Computed values

Al5Cu (No. 123) by PBEsol → ω_ln 21.3 meV, clean-limit London penetration depth 24 nm, clean-limit coherence length 2172 nm, product λ⟨ω²⟩ of EPC constant and mean square phonon frequency 300 meV²